DFT results

compound; symmetry; system; theory; remark; electron work function [eV]
1T-TaTe2; P-3m1; sheet, 2 layers; DFT (LDA); -; 4.68
Ag₅Au₇(010) surface; C2/m; 4.3 Å slab; DFT (LDA); -; 5.10
AgAuMn(110) surface; I4mm; 7.1 Å slab; r²SCAN+rVV10; doubtful; 4.52
In₂CuNi₂(101̄0) surface; P3̄m1; 10.7 Å slab; DFT (r2SCAN); -; 4.34
ZrRuSb; F-43m; (110) surface, 19.9 Å film; DFT (r2SCAN); -; 3.90
RuHf₂(110) surface; P4/mmm; 9.1 Å slab; r²SCAN+rVV10; -; 4.26
Ni₈Nb; -; film, in (100) orientation,, ~11 Å thick ({110} of the parent cubic lattice), outermost Ni replaced by Cu; hybrid DFT (HSE06); doubtful; 4.58
V₂Ti₃ZrC₆(100) surface; C2/m; 13.7 Å slab; r²SCAN+D3(BJ)-ATM+SOC; -; 4.24